First-principles data

## 4H-SiC, Be_Si-N_C associate, charge-state-specific ground-state geometry
DD-r2SCAN results
remark: not checked against measurements
lowest principal value of the force dipole tensor at defect charge q = 0 (positive when it dilates the crystal): -7.8 eV
P_2 (q = 0), elastic dipole tensor eigenvalue with P_1 ≤ P_2 ≤ P_3 (positive for expansion): -3.9 eV
largest eigenvalue of the defect force-dipole tensor at charge 0 (positive when the defect expands the lattice): -2.9 eV